DFT results

| formula | symmetry | case | method | isotropic hyperfine coupling constant for ⁹Be [MHz] | ⁹Be anisotropic hyperfine parameter b (A∥ = a + 2b) [MHz] | ⁹Be nuclear quadrupolar coupling constant C_Q [MHz] | net spin within the atom's Voronoi cell [electrons] |
|---|---|---|---|---|---|---|---|
| wurtzite AlN | - | hafnium–beryllium defect pair (Hf_Al–Be_Al), charge -1, spin 1/2, about C1 symmetry, nucleus: Be with 4 N at 1.77 to 1.94 Å, part of the defect, 2.92 Å from the atom with the most spin | DD-PBE0 on HSE06 geometries | -0.72 | -0.21 | 0.42 | 0.004 |
| hexagonal BN | - | beryllium–beryllium defect pair (Be_B–Be_B), at the measured lattice, charge 0, spin 1, about C1 symmetry, nucleus: Be with 3 N at 1.60 to 1.65 Å, part of the defect, 1.6 Å from the atom with the most spin | PBEsol on HSE06 geometries | 3.54 | -0.59 | 1.48 | 0.015 |
| C | Fd-3m | Be on C's site next to Be on C's site, charge +1, spin 1/2, about Cs symmetry, nucleus: Be with 6 C at 1.60 to 1.97 Å and 1 Be at 1.84 Å, part of the defect, 3.22 Å from the atom with the most spin | DD-PBE0 on HSE06 geometries | 0.24 | -1.08 | 1.74 | 0.019 |
| wurtzite GaN | P6₃mc | manganese–beryllium defect pair (Mn_Ga–Be_Ga), charge -1, spin 2, about Cs symmetry, nucleus: Be with 4 N at 1.82 to 1.83 Å, part of the defect, 3.13 Å from the atom with the most spin | DD-PBE0 on HSE06 geometries | -0.87 | -0.35 | 0.11 | 0.013 |